TiP2Se6 (R3) was studied in r²SCAN+rVV10, where its calculated lowest direct bandgap equals 1.40 eV.
Within r²SCAN+SOC, holes in the valence band of CuGaSe2 (P3m1, #156) (remark: The undoped crystal's own electrons and holes change the coefficient by 10 μV/K or more up to 10²⁰ per cm³ at 300 K, up to 10²¹ at 600 K and up to 10²¹ at 900 K, and the second set's often at heavier doping and lower temperature too. Those values, of which some even have their sign reversed, hang on the overlap, and on giving electrons and holes the same relaxation time. r2SCAN can close a real gap. HSE06 gives these bands no gap) is found to have a max. power factor/τ (T = 300 K) of 5.3 ×10¹⁰ W/(m K² s), a max. power factor/τ (T = 600 K) of 12 ×10¹⁰ W/(m K² s) and a max. power factor/τ (T = 900 K) of 14 ×10¹⁰ W/(m K² s).
Within DFT-r2SCAN, K7Nb(SO4)6 (R-3) is found to have a first-neighbor distance r(S–O) of 1.46 Å, a first-neighbor distance r(Nb–O) of 1.97 Å and a first-neighbor distance r(K–O) of 2.68 Å.
Bi2S3 (C2/m, #12) was studied in r²SCAN+rVV10 and r²SCAN, where its frequency of the strongest IR mode equals 108 cm-1, its highest infrared intensity among the vibrational modes equals 1740 km/mol, its total IR intensity equals 3624 km/mol and its highest longitudinal-optic (LO) polar mode frequency equals 295 cm-1.
Within r²SCAN+SOC, CB electrons in InSbSe3 (Cmc21, #36) (remark: The undoped crystal's own electrons and holes change the coefficient by 10 μV/K or more up to 10¹⁸ per cm³ at 600 K and up to 10¹⁹ at 900 K, and the second set's often at heavier doping and lower temperature too. Those values hang on the gap, and on giving electrons and holes the same relaxation time. r2SCAN usually makes a gap too narrow. HSE06 gives these bands a gap of 0.58 eV) is found to have a max. power factor/τ (T = 300 K) of 7.5 ×10¹⁰ W/(m K² s), a max. power factor/τ (T = 600 K) of 25 ×10¹⁰ W/(m K² s) and a max. power factor/τ (T = 900 K) of 45 ×10¹⁰ W/(m K² s).
CsPdTe (C2/m, #12) was studied in r²SCAN+rVV10, where its average phonon frequency of the Cs atoms equals 53 cm-1, its average phonon frequency of the Pd atoms equals 120 cm-1 and its average phonon frequency of the Te atoms equals 97 cm-1.
CaCu2SiSe4 (I-42m) was studied in DFT-r2SCAN, where its largest linear electro-optic coefficient equals 2.77 pm/V, its max. electro-optic FOM (n³r) equals 50.6 pm/V and its highest n³r normalized by the relative permittivity in the field direction equals 5.12 pm/V.
AgZnRhF6 (P-31c, #163) was studied in DFT-r2SCAN, where its ε_inf equals 2.99, its ionic dielectric constant equals 3.12, its refractive index equals 1.73, its double refraction equals 0.058, its sub-gap reflectivity R equals 0.071 and its clamped-ion polarisability equals 12.0 Å³ per formula unit.
YPtSb (F-43m, #216) (T = 300 K) was studied in DFT-r2SCAN, where its κ_L equals 4.2 W m⁻¹ K⁻¹, its κ_L (isotopically pure) equals 4.2 W m⁻¹ K⁻¹, its κ_lat (grain size 100 nm) equals 2.6 W m⁻¹ K⁻¹, its lattice component of thermal diffusivity equals 2.5 mm²/s, its volumetric specific heat at constant volume equals 1.68 MJ/(m³ K) and its heat-capacity-weighted anharmonic linewidth-to-frequency ratio in percent equals 1.3.
Within DFT-r2SCAN, YAu3F12 (R-3c, #167) (remark: without LO-TO splitting) is found to have an ω_max(Γ) of 643 cm-1.
Within DFT-r2SCAN, C4H7KO6 (Cc) is found to have a Kurtz–Perry effective second-harmonic generation coefficient d_KP of 0.59 pm/V, a maximum SHG coefficient d for parallel pump and harmonic polarizations of 1.22 pm/V and a Miller's ratio of 0.243 pm/V.
BaCaAuBi (F-43m, #216) was studied in r²SCAN+rVV10 and r²SCAN, where its Raman shift of the strongest line equals 101 cm-1, its area % of the strongest Raman peak equals 95, its Raman efficiency dS/dΩ of the most intense line equals 12000 ×10⁻⁹ per cm per sr, its summed Raman efficiency ΣS_i (all peaks) equals 12000 ×10⁻⁹ per cm per sr and its average electronic permittivity ε_el equals 22.27.
InTaO4 (C2/m, #12) (T = 300 K) was studied in DFT-r2SCAN, where its lattice thermal conductivity along the a axis equals 5.8 W m⁻¹ K⁻¹, its κ_ph ∥ b equals 9.9 W m⁻¹ K⁻¹ and its c-axis phonon thermal conductivity k_ph equals 4.8 W m⁻¹ K⁻¹.
Ca2Ge3O8 (C2/m, #12) (T = 300 K) was studied in DFT-r2SCAN, where its frequency below which phonons contribute 50% of κ_L in 100 nm grains equals 95 cm-1 and its frequency below which phonons contribute 90% of κ_L in 100 nm grains equals 300 cm-1.
VN (I41md, #109) was studied in HSE06+SOC, where its undoped Seebeck coefficient at 300 K in the density-of-states scattering model equals 566 uV/K, its undoped Seebeck coefficient at 600 K in the density-of-states scattering model equals 298 uV/K and its undoped Seebeck coefficient at 900 K in the density-of-states scattering model equals 213 uV/K.
Within r²SCAN+rVV10, Bi2InTe4 (R-3m) is found to have an average volume per atom of 33.3 Å³ per atom.